First-principles data

chlorinated monoclinic HfO2(-111), with 9.2 Cl per nm², reaction HfI4* → Hf vacancy + HfI4(g) at a top Hf atom (originally bonded to 4 O and 3 Cl), 1.31 nm² cell by RPBE//r2SCAN+rVV10 (remark: not checked against measurements; includes the strain of a crowded layer; may include a rearrangement of the surface) → E_des(etch product) -0.20 eV
β-ZrF4(-111), reaction Zr(py)2* + 4 F* → Zr vacancy + ZrF4(py)2(g) (py = pyridine) at a top Zr atom (originally bonded to 6 F), 1.80 nm² cell by r2SCAN+rVV10 (remark: not checked against measurements; a state may be metastable) → E_des(etch product) 3.00 eV